Simulation summary

According to PET-OMat-S (machine-learned potential), CaCoAuSiGe (P-4m2, tetragonal) (2/2 superlattice) has a bulk elastic modulus of 85 GPa.
According to MACE-MPA-0 (machine-learned potential), Mn<sub>2</sub>Co<sub>2</sub>SiGe (P-6m2, hexagonal) (1/1 superlattice) has a bulk elastic modulus of 145 GPa.